First-principles data

## rutile SnO2 (P42/mnm), Al on Sn's site next to a vacancy of O, charge +2, spin 1/2, about Cs symmetry, nucleus: Sn with 6 O at 2.02 to 2.26 Å, 2.26 Å from the atom with the most spin
DD-PBE0 on HSE06 geometries results
remark: the isotropic part lacks core polarization
isotropic ¹¹⁹Sn hyperfine coupling a: 75.1 MHz
axial ¹¹⁹Sn hyperfine coupling b (A∥ = a + 2b): 4.30 MHz